First-principles data

At the LDA level, Ba₂Al(101̄0) surface in P6̄2m, no. 189 (15.2 Å film) shows a work function φ of 0.9 eV. According to LDA, the (100) surface of MgAgCu2 in I-4m2 (7.7 Å film) has a work function φ of 4.3 eV. According to LDA, a (001) film of ZrGa₂Al₃ (about 12 Å thick (on the ordered crystal's own axes)) has a work function φ of 4.1 eV. According to HSE06, a (10-10) film of Sr₂Zn₆Ga₃ (about 13 Å thick (on the ordered crystal's own axes)) has a work function φ of 3.3 eV. At the r2SCAN level, W₅Ag₂(110) surface in C2/m, no. 12 (13.1 Å film) shows a work function φ of 4.6 eV. At the LDA level, BaCa₂Au₂(010) surface in Cmc2₁, no. 36 (14.6 Å film) shows a work function φ of 2.9 eV. At the PBEsol level, Ti₈Ir₂Ga(110) surface in C2/m, no. 12 (8.2 Å film) shows a work function φ of 3.5 eV. According to MS-PBEl, ScZr₂P(010) surface in Cmcm, no. 63 (10.4 Å film) has a work function φ of 3.7 eV. According to r2SCAN+SOC, La₃Zn₂Al(110) surface in P4/mmm, no. 123 (13.0 Å film) has a work function φ of 3.0 eV. At the vdW-DF-C09 level, lanthanum cobalt oxyphosphide(100) surface in P4/nmm, no. 129 (5.8 Å film) shows a work function φ of 3.3 eV. According to PBEsol, Ti₃Cu₂Al₄(001) surface in C2/m, no. 12 (6.8 Å film) has a work function φ of 4.3 eV. At the N12 level, the (001) surface of Pt6Ni2Al in C2/m (7.7 Å film) shows a work function φ of 4.9 eV. At the HSE06 level, a (100) film of chromium monoboride (about 9 Å thick, with Mo for the outermost Cr) shows a work function φ of 4.6 eV. According to optPBE-vdW, a sheet of TaW₂SnS₈ has a work function φ of 6.0 eV. According to r2SCAN, Zr₈CN₂(010) surface in C2/m, no. 12 (3.8 Å film) has a work function φ of 3.3 eV. At the LDA level, a sheet of Bi3S4 in R-3m (2 layers) (remark: doubtful) shows a work function φ of 5.1 eV.